DFT results

ordered NaIn0.5Al0.5S2 in I-4, no. 82 by PBEsol -> hole effective mass mh* harmonically averaged over directions 0.738 m₀, polycrystalline shear modulus in the Voigt-Reuss-Hill approximation 10.73 GPa, Young's modulus (Voigt–Reuss–Hill average) 28.96 GPa, stiffness matrix element C11 69.08 GPa, stiffness matrix element C12 28.40 GPa, stiffness matrix element C13 30.33 GPa
stannite copper cadmium germanium selenide, -3.6% biaxial strain in the (001) plane, other dimensions held by evGW0@r²SCAN -> theoretical minimum vertical band gap 0.773 eV [measured: unstrained Cu2CdGeSe4 (α, stannite type, I-42m): band gap 1.2 eV]
ordered CuGa0.5Al0.5O2 in P-3m1, no. 164, at 8 GPa by HSE06+BSE -> binding energy of the first direct exciton 0.482 eV, excitation energy of the lowest-lying bright excitonic state 3.578 eV, refractive index at 589 nm including excitonic effects 2.486
ZrSc3O in Pm-3m, no. 221 by rSCAN -> theoretical electronic band gap 0.0 eV